DFT results

crystal  system  method  shortest distance from the molecule's O to the surface's Zr [Å]  shortest distance from the molecule's O to the surface's H [Å]  net Bader charge of the adsorbed molecule [e]
hydroxylated m-ZrO2(-111) slab carrying 4.5 bridging OH per nm²  dicarbonyl(methylcyclopentadienyl)(nitrosyl)molybdenum adsorbed, supercell area of 1.33 nm²  r2SCAN+rVV10  2.52  1.96  -0.01